DFT results

PBEsol run on Hf4C3S (P63/mmc), neutral C vacancy (site 1 of 2), 48-atom cell, from the pure elements finished: formation energy E_f = 1.63 eV